Computed values

a superlattice of alternating (110) layers of perovskite SrTiO$_{3}$ and CaTiO$_{3}$ (period of 3 + 1 cation planes, relaxed to zero stress) was studied in r2SCAN+rVV10 (remark: not checked against measurements), where its total energy minus the combined energy of 0.75 SrTiO$_{3}$ and 0.25 CaTiO$_{3}$, each in the perovskite structure equals 47.8 meV per formula unit.

the gas-phase dissociation Ru(acac)2(cod) → Ru(acac)2 + cod (acac: acetylacetonato, cod: 1,5-cyclooctadiene) was studied in PBE0-D3(BJ)//ωB97X-D3(BJ) (remark: not checked against measurements), where its dissociation energy at 0 K equals 2.17 eV.

diffusion of the interstitial N along the coincidence interface of NiAl(110) with Ru(0001) (8:15 coincidence cell, rotation angle 30°, Ru strained by -0.2% and -2.2%) was studied in r²SCAN (remark: this method missed its lab check; an idealized interface), where its [001] migration barrier equals 1.50 eV, its [1$\bar{1}$0] migration barrier equals 1.17 eV, its lowest-direction migration energy relative to bulk equals 0.63 eV and its migration barrier in the easiest direction minus the bulk's, plus the segregation energy equals -0.41 eV.

an isolated Co adatom at the B-type step (triangular microfacet) on Ag(111) was studied in RPBE (remark: the same calculation in r2SCAN+rVV10 missed its lab check on barriers), where its upper-terrace diffusion barrier (hopping) equals 0.057 eV, its edge-diffusion activation barrier at the lower step edge (hop mechanism) equals 0.276 eV, its step-descent barrier by hopping, from the upper step edge equals 0.385 eV, its ESB for a descending hop (descent transition state relative to terrace transition state) equals 0.300 eV, its activation energy for step descent via the exchange mechanism, starting at the upper edge equals 0.066 eV and its Schwoebel barrier for exchange at the step edge (descent saddle less terrace saddle) equals -0.019 eV.

gaseous MoCl5(OH) (name: pentachloro(hydroxo)molybdenum) was studied in ωB97M-V//ωB97X-D3(BJ) (remark: not checked against measurements; unsure, as CCSD(T) disagrees), where its first adiabatic ionization energy (cation relaxes to a rearranged structure) equals 8.73 eV and its anion vertical detachment energy equals 5.08 eV.

gaseous RhF5 (name: rhodium pentafluoride) was studied in G0W0@ωB97X-D3(BJ)//ωB97X-D3(BJ) (remark: not checked against measurements), where its ionization energy of occupied level 1, counted from the highest, degenerate levels grouped equals 13.1 eV, its ionization energy of occupied level 2, counted from the highest, degenerate levels grouped equals 13.6 eV, its ionization energy of occupied level 3, counted from the highest, degenerate levels grouped equals 14.0 eV, its ionization energy of occupied level 4, counted from the highest, degenerate levels grouped equals 14.3 eV, its ionization energy of occupied level 5, counted from the highest, degenerate levels grouped equals 15.2 eV and its ionization energy of occupied level 6, counted from the highest, degenerate levels grouped equals 15.5 eV.

La on Si's site in β-Si3N4 [P63/m] (charge -1, La relaxed off the site, like an interstitial beside a vacancy) was studied in PBEsol (partly with r2SCAN force constants) + T-matrix (remark: not checked against measurements; the defect's scattering is probably a little low; a charged defect's resonance can depend on the cell's size; this method makes the pure crystal's conductivity far too high), where its lowest resonance frequency in phonon scattering from the phase shifts, including broad resonances equals 2.3 THz.

Within r²SCAN, Fe on Si's site in 3C-SiC [F-43m] (net spin 3 μB at charge +1 and 4 μB at charge 0) (remark: a lower electronic state was found; such values missed their lab check) is found to have an emission bandwidth at 0 K for electron capture by a center of charge +1 of 0.36 eV.